Within r²SCAN, AsCa$_{2}$MgN (No. 11) is found to have a shear modulus of 38 GPa and a Young's modulus (Y) of 93 GPa. Within r²SCAN+rVV10, strontium aluminum silicide (SrAlSi) (No. 187) is found to have a shear modulus of 44 GPa and a Young's modulus (Y) of 105 GPa. niobium molybdenum nickel phosphide (NbMo$_{4}$Ni$_{4}$P$_{4}$) (No. 87) was studied in r²SCAN, where its shear modulus equals 101 GPa and its Young's modulus (Y) equals 268 GPa. Within r²SCAN, Cu$_{2}$GeSTe$_{3}$Zn (No. 1) is found to have a shear modulus of 29 GPa and a Young's modulus (Y) of 74 GPa. GaNaO$_{8}$S$_{2}$ (No. 12) was studied in r²SCAN+rVV10, where its shear modulus equals 40 GPa and its Young's modulus (Y) equals 96 GPa. intermetallic LaSnBi (No. 63) was studied in r²SCAN+rVV10, where its shear modulus equals 35 GPa and its Young's modulus (Y) equals 88 GPa. rhodium indium antimonide (RhInSb) (No. 216) was studied in r²SCAN, where its shear modulus equals 29 GPa and its Young's modulus (Y) equals 80 GPa. Within r²SCAN+rVV10, ordered Mg$_{0.2}$Zn$_{0.8}$Te (No. 119) is found to have a shear modulus of 22 GPa and a Young's modulus (Y) of 56 GPa.